formula; case; method; remark; result
beta-Si3N4 (0001) with 6.0 OH and 6.0 NH groups per nm²; reaction O-H* + butanal → O-(butanal·H)*, 1.50 nm² cell; optB88-vdW//r2SCAN+rVV10; "r2SCAN+rVV10 missed its lab check on barriers; an unconfirmed saddle; the slab has a lower form"; "E_a from the adsorbed state 0.77 eV; apparent barrier (transition state vs. separated reactants) -0.08 eV"
a-SiO2 (4.1 OH/nm²); "reaction PhPO3H2 → C6H6O3P* + H* (by O-H scission, opening one of the surface's Si-O bonds; PhPO3H2 = phenylphosphonic acid), 1.45 nm² cell"; optB88-vdW//r2SCAN+rVV10; "r2SCAN+rVV10 missed its lab check on barriers; one patch of a glass that a learned potential made; the slab has a lower form"; "E_a from the adsorbed state 1.44 eV; apparent barrier (transition state vs. separated reactants) -0.45 eV"
Si(100)-(2×1), with one H on each dimer atom; reaction Si-H* + SiH3(NSi2H6) → Si-NSi2H6* + SiH4, 1.18 nm² cell; HSE06-D3(BJ)//r2SCAN+rVV10; "r2SCAN+rVV10 missed its lab check on barriers; the saddle covers only part of the step"; "E_a from the adsorbed state 1.54 eV; apparent barrier (transition state vs. separated reactants) 0.90 eV"
clean Si(001)-2×1 with its outermost two layers replaced by Ge; reaction SiH4(g) → SiH3* + H* (dissociative adsorption) at the two atoms of one dimer (bare Ge and bare Ge), 2.36 nm² cell; rev-vdW-DF2//r2SCAN+rVV10; r2SCAN+rVV10 missed its lab check on barriers; "activation barrier from the adsorbed state 0.76 eV; apparent activation energy (TS relative to the separated reactants) 0.48 eV; barrier for the reverse reaction 1.64 eV; effective energy barrier (largest climb from any state to any later state on the path) 0.76 eV"